Simulation summary

We ran r²SCAN+rVV10 on C<sub>11</sub>H<sub>14</sub>N<sub>2</sub>O<sub>3</sub> [P1, #1] and found that its mean Bader basin volume (C) is 9.5 Å³, its mean Bader basin volume (H) is 6.1 Å³, its mean Bader basin volume (O) is 14.7 Å³ and its mean Bader basin volume (N) is 13.2 Å³.